Simulation summary

With DFT-HSE06, we obtain for an aluminum–fluorine defect pair (Al(La)–F(O)) in hexagonal lanthanum oxide (charge 0, spin 1/2, on the O site with 6 La at a mean 2.73 Å, about C1 symmetry, nucleus: La with 7 O at 2.33 to 2.74 Å, 6.68 Å from the atom with the most spin) (remark: the cell is far too small for this state; the isotropic part lacks core polarization) an isotropic HFCC for lanthanum-139 of 20.7 MHz and an anisotropic HF constant b of ¹³⁹La (defined by A∥ = a + 2b) of -0.36 MHz.